First-principles data

monoclinic bismuth technetium oxide (Bi3TcO7) (P21)
functional: r2SCAN
Fermi-level density of states g(EF) in the presence of SOC: 0.20 per eV per atom

triclinic C10H14O5 (P-1)
functional: r²SCAN+rVV10
Pugh ratio (K/G): 2.08
longitudinal wave velocity: 4.03 km/s
transverse acoustic velocity: 2.18 km/s
average speed of sound: 2.43 km/s
ΘD: 355 K
minimum phonon thermal conductivity: 1.1 W/m·K

triclinic lanthanum tin sulfide (La12Sn5S28) (P1)
functional: r²SCAN+rVV10
number of electrons in occupied 3p states per S atom: 4.7
occupied S 3p band center relative to the valence band maximum: -1.88 eV

hexagonal Ti4AlPN2 (P-6m2)
functional: r2SCAN
wavelength of the reflectance dip: 670 nm
reflectivity at the dip: 51 %

orthorhombic Y-Mg-Pd compound YMg4Pd (Pmma)
functional: r2SCAN
volume per atom: 22.4 Å3/atom

orthorhombic tantalum nickel selenide (TaNiSe5) (Cmcm)
functional: r²SCAN+rVV10
Ta quadrupolar coupling constant CQ (absolute value): 347 MHz
position of the highest-frequency peak in the tantalum NQR spectrum: 73.3 MHz

trigonal barium yttrium manganese fluoride (Ba2YMn2F11) (P32)
functional: r²SCAN+U shifted to the HSE06 gap
n∞: 1.53
ion-clamped dielectric constant: 2.35
n at 589 nm: 1.54
double refraction at long wavelengths: 0.000
birefringence at a wavelength of 589 nm: 0.000
Abbe's number: 80

monoclinic Mn-Pd compound MnPd10 (C2/m)
functional: r2SCAN
remark: metallic, and in good metals electrons carry most of the heat
Pugh ratio (K/G): 2.85
longitudinal wave velocity: 4.78 km/s
transverse acoustic velocity: 2.34 km/s
average speed of sound: 2.63 km/s
ΘD: 318 K
minimum phonon thermal conductivity: 0.87 W/m·K

monoclinic iridium sulfide (Ir3S4) (C2/m)
functional: r2SCAN
stiffness matrix element C46: -8.8 GPa

Mo2NiRh6 (C2/m)
functional: r2SCAN
real dielectric function ε1(633 nm): -13
optical dielectric constant (imaginary part, 633 nm): 49

cubic Sc-Co-Cu-Ga compound ScCoCuGa (F-43m)
functional: r2SCAN
imaginary part of the dielectric constant due to interband transitions at 3 eV: 12
imaginary part of the dielectric constant due to interband transitions at 5 eV: 13

La6Ru2PdBr3 (C2/m)
functional: r²SCAN+rVV10
average Bader volume of La: 25.1 Å³
average Bader volume of Ru: 30.9 Å³
average Bader volume of Pd: 31.9 Å³
average Bader volume of Br: 35.9 Å³

orthorhombic thallium lead neptunium oxide (TlPb2NpO8) (Cmmm), 237Np Mössbauer spectrum
functional: r2SCAN
Np isomer shift relative to NpAl2: -59 mm/s

Zr3IrCu2Al3 (P-62m)
functional: r2SCAN
number of electrons in occupied 3p states per Al atom: 2.5
centroid of the occupied Al 3p PDOS (EF = 0): -2.88 eV

SrLaTeSe (R3m)
functional: r²SCAN+rVV10
real dielectric function ε1(633 nm): 2.3
optical dielectric constant (imaginary part, 633 nm): 1.6

La2Rh3CuAs4 (P-4m2)
functional: r2SCAN
nearest-neighbour Rh–As distance: 2.45 angstrom
nearest-neighbour Cu–As distance: 2.53 angstrom
nearest-neighbour La–As distance: 3.27 angstrom